DFT results

* wurtzite-stannite ZnCu$_{2}$GeS$_{4}$, (1 2 0) surface: DFT (r2SCAN) surface formation energy 0.33 J/m^2
* TiAl$_{2}$O$_{5}$ (space group Cc, #9), (1 0 0) surface: DFT (r2SCAN) (remark: may be polar) surface formation energy 1.83 J/m^2
* Al$_{2}$TiSi (space group I4/mmm, #139), (1 1 2) surface: DFT (r2SCAN) surface formation energy 1.27 J/m^2
* ZnSiSb2 (space group I-42d), (110) surface: DFT (r2SCAN) surface formation energy 0.62 J/m^2
* IrRhP (space group F-43m, #216), (1 0 0) surface: DFT (r2SCAN) surface formation energy 1.98 J/m^2
* R-Nb$_{2}$O$_{5}$, (1 1 1) surface: DFT (r2SCAN) surface formation energy 0.81 J/m^2
* Ti$_{9}$H$_{2}$ (space group R3m, #160), (0001) surface: DFT (r2SCAN) surface formation energy 0.85 J/m^2
* Be3ZnPo4 (space group P3m1), (11-21) surface: r²SCAN+rVV10 surface formation energy 0.50 J/m^2